According to DFT-r2SCAN, CaPuP2O8 (C2/m) has a shortest P–O bond length of 1.49 Å, a shortest Pu–O bond length of 2.22 Å and a shortest Ca–O bond length of 2.31 Å.
At the r2SCAN shifted to the HSE06 gap level, Cs2CdCr4O14·2H2O (P-1) shows a n(589 nm) at 39° from the a axis of 1.88, a 589 nm refractive index for polarization 19° off the c-axis of 1.95 and a n(589 nm) at 27° from the b axis of 1.99.
At the r2SCAN+rVV10 level, InCSO3F3 (P-1) shows an avg. Bader vol. (In) of 32.4 Å3, an avg. Bader vol. (C) of 3.3 Å3, an avg. Bader vol. (S) of 4.8 Å3, an avg. Bader vol. (O) of 16.7 Å3 and an avg. Bader vol. (F) of 15.8 Å3.
At the r2SCAN+rVV10 level, PtY6Ge2Se3 (C2/m) shows an avg. Bader vol. (Y) of 15.8 Å3, an avg. Bader vol. (Pt) of 34.3 Å3, an avg. Bader vol. (Ge) of 33.9 Å3 and an avg. Bader vol. (Se) of 32.6 Å3.